crystal  system  functional  remark  result
clean Cu(111)  reaction [C5H7O2]* + Hf(NMe2)4 → NMe2* + [C5H7O2]Hf(NMe2)3* (Hf(NMe2)4 = tetrakis(dimethylamido)hafnium) at a full inhibitor layer of acetylacetone (enol) (bound by Hacac → C5H7O2* + ½ H2; 2.7 per nm²), 1.48 nm² cell  optB88-vdW//r2SCAN+rVV10  not checked against measurements; an unconfirmed saddle  transition-state energy (relative to the separated reactants) -0.79 eV
wurtzite GaN with 8.33% Sc on the cation sublattice  stress-free, one quasi-random Ga44Sc4N48 cell  r2SCAN meta-GGA  the same calculation in r2SCAN+rVV10 missed its lab check  optical permittivity perpendicular to c 5.48; optical permittivity along c 5.64
cyclo[CCCH2CHCHCHCHCH] adsorbed on Si-terminated IrSi(011) (axes b < a < c)  -  rev-vdW-DF2  -  shortest bond from adsorbate C to surface Ir 2.06 Å; shortest bond from adsorbate C to surface Si 1.92 Å; longest C-C bond length within the adsorbate 1.54 Å
interstitial H at the interface between SiO2 and Si0.75Ge0.25(110) strained to the Si lattice  0.1 Å into the Si0.75Ge0.25 from interface 2, bonded to 2 Si at charge +1, bonded to 1 Si at charge -1  HISS  one site in one model; a metastable level in HSE06; its depth differs with its charge; the same calculation in HSE06 missed its lab check  transition level above valence band of Si0.75Ge0.25 (+1/0) 0.88 eV